According to r2SCAN molecular dynamics, the recoil ejection of Cl from the surface of OH/H-terminated Si(100)-(2×1) (one of each per dimer, all OH on the same side of the row) after replacement of 1.7 OH per nm² by Cl (5.115 eV Cl recoil perpendicular to and away from the surface, site 0.10 Å below the outermost atom, 1 Cl–Si surface bond, cell area 1.18 nm², 0 K, one run) has a ΔPE at 10.3 fs of 0.85 eV, a ΔPE at 22.3 fs of 1.94 eV, a ΔPE at 34.3 fs of 2.74 eV, a ΔPE at 50.8 fs of 3.47 eV and a ΔPE at 70.3 fs of 3.82 eV.
At the harmonic transition-state theory on r2SCAN+rVV10//rev-vdW-DF2 level, SiF$_{3}$N(CH$_{3}$)$_{2}$_ads → SiF$_{2}$N(CH$_{3}$)$_{2}$_ads + F_ads on silicon-terminated tetragonal MoSi$_{2}$(112) (remark: the same calculation in rev-vdW-DF2 missed its lab check on barriers) shows a log₁₀ of the forward rate constant k$_{f}$ (s⁻¹) at 200 °C of 4.2, a log₁₀ of the forward rate constant k$_{f}$ (s⁻¹) at 300 °C of 5.4, a log₁₀ of the forward rate constant k$_{f}$ (s⁻¹) at 400 °C of 6.3, a 300 °C reverse rate constant per site at unit coverages, log10(k/s⁻¹) of -4.0 and a log10 of the reaction probability per gas-surface collision at 300 °C of -4.6.
According to B3LYP-D4/C-PCM with 12 explicit outer waters, [Ru(OH)$_{4}$(H$_{2}$O)$_{2}$] dissolved in water (octahedral, S = 1) has an average Ru–O(hydroxide) bond length of 1.960 Å, a ⟨r(Ru–OH2)⟩ of 2.096 Å, an average number of HBs donated to the outer solvating waters of 7 and an avg. no. of H-bonds accepted from outer H₂O of 6.5.
According to r2SCAN, an In atom (bonded to 5 O; to 6 O without the defect; 2.37 Å from the defect) at an O vacancy holding one H (charge -1; as H on metal; the missing O was bonded to 3 In and 1 Ga; nearest metals Ga at 1.6 Å, In at 2.2 Å, In at 2.4 Å, In at 2.5 Å and Ga at 3.4 Å) in amorphous multicomponent oxide with In, Ga and Zn cations in a mole ratio of 2:1:2 (remark: such values missed their lab check, which had only other elements; a learned potential made the glass; it may ionize in a larger cell; metals trap two of the electrons, and in HSE06 such forms are almost never as stable as charge +1; includes a lasting rearrangement of the glass) has a ¹¹⁵In quadrupole coupling C_Q (eQV_zz/h) of 183 MHz and an electric field gradient asymmetry parameter of 0.84.
At the B2GP-PLYP-D3(BJ)//ωB97X-D3(BJ) level, the gas-phase dissociative ionization e⁻ + GeMe(NH2)3 → GeMe(NH2)2⁺ + NH2 + 2 e⁻ (remark: not checked against measurements) shows a thermochemical threshold at 0 K of 9.58 eV.
According to transition-state theory with Eckart tunneling on PW6B95-D3(BJ)//ωB97X-D3(BJ), the gas-phase reaction HfCl4 + Si(NH2)4 → Hf(NH2)Cl3 + SiCl(NH2)3 (second reactant: a molecular model of an amino group; surface modeled: silicon nitride) (remark: not checked against measurements; the pair has a much lower bound form, so the molecule may stay on the site instead; another of the model's groups binds in the highest saddle, which may lie too low; overstated, as the saddle lies below the reactants; the pair may be trapped as a complex) has a log10 of the bimolecular rate constant in cm³/(molecule·s) at 100 °C (high-pressure limit) of -12.4, a log10 of the bimolecular rate constant in cm³/(molecule·s) at 200 °C (high-pressure limit) of -13.2, a log10 of the bimolecular rate constant in cm³/(molecule·s) at 300 °C (high-pressure limit) of -13.7 and a log10 of the bimolecular rate constant in cm³/(molecule·s) at 400 °C (high-pressure limit) of -14.0.
At the LAK with a full core hole on r2SCAN geometries level, an O atom (of a hydroxyl; neighbours Zn at 2.12 Å (which has 4 O), In at 2.22 Å (6 O), In at 2.23 Å (5 O); H at 0.975 Å; 0.97 Å from the defect) at interstitial H (charge +1; as a hydroxyl; nearest metals In at 2.5 Å, Zn at 2.6 Å, In at 2.8 Å, In at 2.8 Å and Zn at 2.8 Å) in amorphous multicomponent oxide with In, Ga and Zn cations in a mole ratio of 3:1:1 (broadened by 1 eV, energy scale aligned to the experimental peak of ZnO) (remark: such values missed their lab check; a learned potential made the glass; includes a lasting rearrangement of the glass) shows an oxygen K-edge XAS onset (0.25 Mb cross-section threshold) of 533.26 eV, a centroid energy of the O K-edge absorption spectrum between 528 and 548 eV of 539.56 eV, a X-ray absorption peak energy E$_{p}$ (O K edge, 1st of 3 peaks) of 535.5 eV, an E$_{peak}$ (O K-edge XAS, 2nd of 3 peaks) of 539.8 eV and a position of the 3rd of 3 oxygen K-edge X-ray absorption peaks of 541.4 eV.
According to r2SCAN-D4//ωB97X-D3(BJ), the gas-phase dissociative ionization e⁻ + AlMe2(CF3) → AlMe(CF3) + CH3⁺ + 2 e⁻ (remark: not checked against measurements) has a thermochemical threshold at 0 K of 13.44 eV.
According to r2SCAN, P21/m AuAl(010) with one adsorbed F atom per cell (160 Å² surface cell, cell with β = 92°) has a mean Al-F bond length between added atoms and substrate of 1.66 Å.
According to harmonic transition-state theory on optB88-vdW//rev-vdW-DF2, H abstraction from N$_{2}$H$_{4}$* to give NH$_{2}$NH* and H* on Ru(0001) bearing 1.3 PhEt per nm² (1.59 nm² cell, PhEt: ethylbenzene) (remark: the same calculation in rev-vdW-DF2 missed its lab check on clean surfaces' barriers; any barrier to entering the layer is left out) has a log10 of the reactive sticking coefficient at 300 °C, neglecting site blocking by the layer of 0.0.
At the PBE0-D3(BJ) on r2SCAN+rVV10 geometries level, the reaction Nb-O + H2O → Nb-OH + H-O of one molecule with one Nb-O bond in vitreous Nb$_{2}$O$_{5}$ (site-averaged over 3 representative bonds) (remark: the same calculation in r2SCAN+rVV10 missed its lab check on reaction energies; a learned potential made the glass; the search is unsure in glasses with a metal; at some sites the attacked bond doesn't fully break) shows an energy of reaction from the separated gas molecule and glass, negative when energetically favored of -0.01 eV.
According to r2SCAN, an O atom (bonded to 2 In and 1 Ga; to 2 In, 1 Ga and 1 Zn without the defect; 2.49 Å from the defect) at an O vacancy (charge +2; the missing O was bonded to 3 In and 1 Ga; nearest metals Ga at 1.6 Å, In at 2.1 Å, In at 2.5 Å, In at 2.8 Å and In at 3.3 Å) in amorphous multicomponent oxide with In, Ga and Zn cations in a mole ratio of 4:1:1 (remark: not checked against measurements; a learned potential made the glass; without the cell's charged background, about 0.2 eV higher per unit of positive charge; with the core hole its sign may differ) has an O 1s binding energy shift in the initial-state approximation, relative to the O mean in the pristine film of -0.33 eV and an O 1s binding energy shift in the initial-state approximation, relative to the same atom without the defect of -0.22 eV.